Computed values

According to PBEsol ΔSCF on r2SCAN+rVV10 geometries, a Cl atom (in Cl3Hf; bonded to Hf; Cl-Hf 2.37 Å) of the adsorbed product of the step HfCl4 → HfCl3* + Cl* on bare α-quartz SiO2(0001), closed by siloxane bridges (coverage 0.70 per nm²) (remark: not checked against measurements; the product may have lower forms) has a Cl 2p3/2 XPS chemical shift referenced to the Cl atom bonded to Hf in the free HfCl4 molecule of -1.97 eV.